Simulation summary

With DFT (r2SCAN), we obtain for Sc₂AsS (space group P6₃/mmc) a ħω_p (intraband, unscreened) of 3.76 eV, a smallest principal value of unscreened ħω_p of 2.72 eV, a lowest plasmon energy ħω_pl of 18.14 eV, a total solar absorptance of an opaque surface of 61 %, a light transmittance τ_v of a 10 nm layer of 53 % and a spectral width of the indefinite-permittivity range of 0.20 eV.
With r²SCAN+U shifted to the HSE06 gap, we obtain for La₃FeO₆ (space group Cmc2₁) a zero-frequency electronic refractive index of 1.99, a high-frequency dielectric constant of 3.98, an optical constant n at 589 nm of 2.04, a static electronic birefringence of 0.025, a birefringence at 589 nm of 0.029 and an Abbe number (ν_d) of 32.